Computed values

Task: estimate the WC result for Hg$_3$Mg$_6$Se$_4$S$_2$Te$_3$ in Cm, no. 8 (remark: doubtful: it includes the strain energy of another functional's geometry).
Answer: mixing enthalpy with respect to P3m1 HgMg$_2$Se$_2$Te and P3m1 HgMg$_2$S$_2$Te 0.041 meV/atom